Computed values

DFT (PBEsol) run on cubic Ti₆Nb₂CN in Fm-3m finished: density of states N(E) averaged over approximately E_F ± 0.4 eV = 0.790 states/eV per atom, Hill-averaged shear modulus G_H = 84.70 GPa, VRH-averaged elastic modulus E = 219.6 GPa, largest normal-mode wavenumber at the simulation cell's Brillouin-zone center = 624.3 1/cm, excess enthalpy over a mechanical mixture of Pm-3m Ti₃NbN and Pm-3m Ti₃NbC = -7.873 meV per atom, Poisson's ratio (Voigt–Reuss–Hill average) = 0.296
RPA@r²SCAN run on trigonal intermetallic CaNi₂AgZn₂ in P-3m1 finished: enthalpy of formation = -0.09 eV/atom